Crystal, Symmetry, Case, Theory, Remark, Log10 of the vacancies per host atom needed to trap half of the C (100 °C), Log10 of the vacancies per host atom needed to trap half of the C (400 °C), Log10 of the vacancies per host atom needed to trap half of the C (800 °C)
ruthenia, P42/mnm, C bound to the O vacancy, r2SCAN+rVV10 on rescaled r2SCAN geometries, "not checked against measurements; run without spin, though r2SCAN would give the crystal moments", -38.3, -21.4, -13.6